SrCu2O2(001) slab [C2/m] / r2SCAN / E_surf 0.53 J/m2
Bi2Zn3B7N7 [P3] / r2SCAN / theoretical band gap 2.42 eV
Sr4Ti3GeO12 [Im-3m] / r2SCAN / rigidity modulus 125 GPa / modulus of elasticity in tension 308 GPa
Cr8PaTiSn7As7O48 [C2] / r2SCAN+U (remark: the magnetic order is undecided) / net magnetization 0.00 Bohr magnetons per atom
Pd15ZnBi4 [P4/mmm] / r2SCAN / mass density 12.42 g/cm^3 / energy relative to competing phases 10 meV per atom / cohesive energy 3.86 eV/atom / density of states at the Fermi level 0.44 per eV per atom
MnV2O7 [C2/c] / r2SCAN+U / O vacancy formation energy E_vac at the surface 0.28 eV
(NH4)3Zn5In2F15 [C2] / r2SCAN / E_f -1.70 eV/atom
YZr2N3 [I4/mmm], point defect v_N (q = 0) / r2SCAN / vacancy-induced change in total magnetic moment 0.00 μB
Li3Zn4NbS8 [P2] / r2SCAN / bulk modulus B 41 GPa
hR24-tungsten triboride(10-14) slab / PBEsol / work function Φ 4.96 eV
Li7BaCo10Al12 [Amm2] / r2SCAN / theoretical band gap 0.00 eV
Ni10Co5O16 [R-3m] / r2SCAN+U / energy relative to competing phases 38 meV per atom
Ba24AuIn16P31 [P1] / r2SCAN / rigidity modulus 21 GPa / modulus of elasticity in tension 55 GPa
Li4Ba2CaSi2N6 [C2/m] / r2SCAN / mass density 4.13 g/cm^3 / energy relative to competing phases 57 meV per atom / cohesive energy 4.37 eV/atom
K2PtO4 [I4/mmm] / r2SCAN / E_f -0.89 eV/atom
Cs2Ba4CuZn4Ge4Si25 [I-4] / r2SCAN / mass density 4.09 g/cm^3 / energy relative to competing phases 29 meV per atom / cohesive energy 3.98 eV/atom / density of states at the Fermi level 0.28 per eV per atom